DFT results

PBE gives cubic CaTe2 (Pa-3) a conduction-band effective mass of 1.03 mₑ.

RPBE gives rhombohedral MgZnSi2O6 (R3) a conduction-band effective mass of 0.38 mₑ.